First-principles data

the aqueous cleavage of the Si-O bond of Si(CF3)(OH)2-OSiH3 (a cluster model of a low-k film or a silane's monolayer) by H3PO4, 3 further explicit waters, etchant at 1 mol/L, an alternative to the lowest path found, associative path / PBE0-D3(BJ)/SMD//B3LYP-D4 (remark: this method missed its lab check) / effective activation Gibbs energy at 25 °C (maximum rise above the lowest preceding minimum, reactants included) 44.7 kJ/mol
reaction cyclo[CCCCHCH]* → CCHCHCC* on Al-terminated D023-ZrAl3(110) / optB88-vdW//rev-vdW-DF2 (remark: the same calculation in rev-vdW-DF2 missed its lab check) / energy barrier for the surface reaction from the adsorbed initial state 0.86 eV
SiO2/Si3N4 stack, Si atom (bonded to 3 N at 1.82 to 1.93 Å; 5.5 Å from the defect's centre; 2.1 Å into the amorphous Si3N4 from the interface) at a Si dangling bond (backed by three N) with Al in place of the Si (charge -3; spin moment 1 μB; 2.1 Å into the amorphous Si3N4 from the interface) in a stack / PBEsol ΔSCF on HSE06 geometries (remark: atoms' shifts narrowly missed their lab check; one small model of the interface; the mean of any spin-split line; the frozen core made Si's shifts 12% too large in test molecules) / Si 2p BE shift (reference: mean peak position inside the amorphous Si3N4, defect absent) -2.78 eV
amorphous In-Ga-Zn oxide (In:Ga:Zn = 2:3:1), O atom (of a hydroxyl; neighbours Zn at 1.96 Å (which has 4 O), Zn at 2.13 Å (5 O); H at 0.970 Å; 0.97 Å from the defect) at interstitial H (charge -1; as a hydroxyl; nearest metals Zn at 2.3 Å, Zn at 2.4 Å, Ga at 2.5 Å, Ga at 2.6 Å and Zn at 2.7 Å) / LAK on r2SCAN geometries (remark: such values missed their lab check; a learned potential made the glass; metals trap two of the electrons, and in HSE06 such forms are almost never as stable as charge +1) / nuclear quadrupole coupling constant C_Q of ¹⁷O -5.65 MHz / asymmetry ηQ of the quadrupole coupling tensor 0.64
CH3O adsorbed on the (0001) surface of ruthenium precovered with 2.9 tmm per nm², 1.02 nm² cell, tmm: trimethylenemethane / r2SCAN+rVV10//rev-vdW-DF2 (remark: the same calculation in rev-vdW-DF2 missed its lab check on clean surfaces) / ΔEf (vs. CH4(g), H2O(g), H2(g)) 0.78 eV / adsorption energy relative to that on the clean surface (positive = destabilized) 0.46 eV
the reaction Mo(C6H6)2* → Mo(cyclo[CCHCHCHCHCH])(C6H6)* + H* on Si-terminated tetragonal MoSi2(112) precovered with 6.1 Cl per nm², 1.65 nm² cell / RPBE//rev-vdW-DF2 (remark: the surface itself rearranges; the layer rearranges into a higher form than its reference, and a lower one may exist; the search may have missed a lower arrangement of the layer; may include a further rebuilding of the surface; any barrier to entering the layer is left out; only an estimate, as no saddle converged) / ETS − E(gas-phase reactant) 2.56 eV
NiSi2 in Fm-3m, Fe on Ni's site / r2SCAN (remark: not checked against measurements) / solution energy of Fe relative to bulk Fe and bulk Ni -0.45 eV
MgO in Fm-3m, Ga on Mg's site next to a vacancy of O, charge 0, spin 1/2, about C4v symmetry, nucleus: Mg with 5 O at 2.06 to 2.11 Å, 2.86 Å from the atom with the most spin, mean of 4 alike / HSE06 (remark: the isotropic part lacks core polarization) / ²⁵Mg principal hyperfine coupling constant of smallest magnitude -5.67 MHz / principal value of A(²⁵Mg) with the second-largest magnitude -5.69 MHz / magnesium-25 hyperfine interaction along the principal axis of strongest coupling -7.93 MHz
Os2Al3 intermetallic in I4/mmm, free-standing (101) nanofilm (thickness 3.09 nm), 51 atomic planes, both surfaces truncated at the Al plane 0.59 Å above the next Al plane, current in the [1-1-1] direction at 300 K / RPBE on rescaled r2SCAN geometries (remark: not checked against measurements; functionals differ widely on its moments) / width-normalised ballistic conductance for a chemical potential shift of -0.2 eV 11.1 G₀/nm / width-normalised ballistic conductance for a chemical potential shift of -0.1 eV 8.99 G₀/nm / width-normalised ballistic conductance for a chemical potential shift of +0.1 eV 8.09 G₀/nm / width-normalised ballistic conductance for a chemical potential shift of +0.2 eV 7.04 G₀/nm
Mo(100) slab, initially bare, with Br surface coverage of 7.6 atoms per square nanometre, in-plane supercell area: 0.79 nm2 / r2SCAN+rVV10 (remark: r2SCAN+rVV10's magnetism here may be an artefact) / total number of ruptured back bonds in the cell 0
a-Ga-Zn-O (cation ratio Ga:Zn = 1:2), Ga atom (bonded to 5 O; 3.07 Å from the defect) at an O vacancy holding two H (charge +2; as one H on metal and a hydroxyl; the missing O was bonded to 4 Zn; nearest metals Zn at 1.8 Å, Zn at 1.9 Å, Zn at 2.1 Å, Zn at 2.4 Å and Zn at 3.4 Å) / HSE06 on r2SCAN geometries (remark: such values missed their lab check; a learned potential made the glass; the sign means little, as η is near 1) / ⁷¹Ga quadrupole coupling C_Q (eQV_zz/h) 21.6 MHz
gallium phosphide (GaP), gold at the gallium position, charge +1, spin 3/2, about Td symmetry, nucleus: P with 4 Ga at 2.36 to 2.37 Å, 5.95 Å from the atom with the most spin, mean of 12 alike / r2SCAN on HSE06 geometries (remark: the ground state is unsure) / spin density integrated over the atom's Voronoi cell 0.041 electrons
pristine Rh(111), ordered monolayer of the phosphonic acid C6H7O3P (R-PO(OH)2 → RPO3H* + ½ H2, R = phenyl), 4.02 molecules/nm², 2 per cell / rev-vdW-DF2 / number of adsorbate–surface bonds averaged over the molecules 2 per molecule / bond length ⟨r(O_mol–Rh_surf)⟩ 2.12 angstrom
Fe interstitial near the Si4O5N2–Si(001) interface, 0.2 Å into the Si from interface 2, bonded to 1 N + 4 Si at charge +2, bonded to 1 N + 5 Si at charge -1 / HSE06 (remark: one site in one model; this method missed its lab check) / isotropic HFCC (57Fe) of the atom with the largest spin population, charge state +2 -25.2 MHz
TiSi in Pnma, added Ta atom, having taken the site of one Ti, which it pushed off / r2SCAN / Ta Bader charge 0.58 e / local magnetic moment on Ta 0.04 Bohr magnetons / trace of the relaxation volume tensor 26.4 Å3 / d_min(Ta-Si) 2.49 angstrom / d_min(Ta-Ti) 2.58 angstrom
a-In-Ga-O (cation ratio In:Ga = 1:5), mean spectrum of 8 random O atoms, undefected host, quenched structure no. 3, broadening width 1 eV, energies corrected to reproduce the experimental peak in ZnO / r2SCAN with a full core hole (remark: such values missed their lab check; a learned potential made the glass) / O K-edge absorption threshold (taken at a cross-section of 0.25 Mb) 532.58 eV / centre of gravity of the oxygen K-edge X-ray absorption spectrum over 528–548 eV 538.75 eV / O K-edge XAS peak position (1st of 2 peaks) 534.5 eV / photon energy of O K-edge absorption peak 2 of 2 539.4 eV